Computed values

[a tunnelling model on r2SCAN (our DFT code, on VASP's structure)] Ga-doped a-Ti0.50(Si,Ge)0.50 contact on Si0.5Ge0.5 (sample 11, dopant on Si site 1 in the film, next to 2 Ge + 2 Si): log₁₀ of contact resistivity ρ_c in Ω-cm² = -9.25
[a tunnelling model on HSE06 + SOC] B for Si in plane 2 (site 1, with 4 Si as neighbours) at a contact of amorphous Ti0.50Si0.50 on Si, sample 14: log₁₀ of contact resistivity ρ_c in Ω-cm² = -8.65
[a tunnelling model on HSE06 + SOC] As in a void on the film side of the a-Ti0.50Si0.50/Si interface (sample 6, site 3, coordinated by 2 Ti and 6 Si): log₁₀ of contact resistivity ρ_c in Ω-cm² = -9.10
[a tunnelling model on HSE06 + SOC] B for Si in plane 1 (site 1, with 4 Si as neighbours) at a contact of amorphous Y0.33Si0.67 on Si, sample 4: log₁₀ of contact resistivity ρ_c in Ω-cm² = -9.24
[a tunnelling model on HSE06 + SOC] As for Si in plane 2 (site 1, with 4 Si as neighbours) at a contact of amorphous Ni0.50Si0.50 on Si, sample 3: log₁₀ of contact resistivity ρ_c in Ω-cm² = -9.22
[a tunnelling model on HSE06 + SOC] Si0.5Ge0.5/amorphous Ti0.33(Si,Ge)0.67 interface (sample 4) with Se in place of Si at site 2 of layer 3 (neighboring atoms: 1 Ge and 3 Si): log₁₀ of contact resistivity ρ_c in Ω-cm² = -9.18
[a tunnelling model on HSE06 + SOC] P impurity occupying Si site 11 in the amorphous Ti0.50Si0.50 contact film on Si (sample 14, neighbouring atoms: 8 Ti and 1 Si): log₁₀ of contact resistivity ρ_c in Ω-cm² = -9.13